When hcp Au (P63/mmc) (+1% uniaxial strain along [11-20], other dimensions held) is calculated with SevenNet-0 (machine-learned potential), the lowest optical phonon at the zone centre (negative if imaginary) is 33.36 cm⁻¹. When CaPbHf2O6 (Imm2) (+1% biaxial strain in the (100) plane) is calculated with HSE06+BSE, the refractive index at 589 nm with excitons is 2.406. When LiIn2SbTe2 (#119) (+1.5% biaxial strain in the (110) plane) is calculated with RS-DDH, the computed band gap is 1.02 eV. When InGa4Sb5 (#44) is calculated with PET-OMAD-S (machine-learned potential), the lowest optical phonon at the zone centre (negative if imaginary) is 37.23 cm⁻¹.